First-principles data

Calculations on diffusion of chlorine along the Σ3 (112)[1$\bar{1}$0] symmetrical tilt grain boundary in body-centered cubic molybdenum with PBEsol (remark: the same calculation in r2SCAN missed its lab check) yield a Cl interstitial(cy) migration barrier along [1$\bar{1}$0] of 1.13 eV and a Cl interstitial(cy) migration barrier along [11$\bar{1}$] of 1.16 eV.